Calculated properties

β-Si3N4(0001) with 6.0 NH2 and 6.0 NH per nm², N atom (in a molecule with no bond to the surface; bonded to 2 C and Si; accepting an H bond from N; one of 3 alike) of intact adsorbed SiH(NMe2)3, coverage 0.67 per nm²
functional: PBEsol ΔSCF on r2SCAN+rVV10 geometries
remark: its lab check passed, but had no case like this
N 1s BE (vs. E_vac of the adsorbate-free surface, one-point calibration to experiment): 403.31 eV
N 1s CLS relative to the substrate component: 2.76 eV

F-terminated monoclinic HfO2(001) (7.6 bridging F/nm²), N atom (bonded to 2 C and Hf; one of 2 alike) of intact adsorbed Hf(NMe2)4, surface coverage 0.95 nm⁻²
functional: HSE06 ΔSCF on r2SCAN+rVV10 geometries
remark: its lab check passed, but had no case like this; one of several forms of this termination; the surface is metastable, as it has a lower form
N 1s BE (vs. E_vac of the adsorbate-free surface, one-point calibration to experiment): 403.33 eV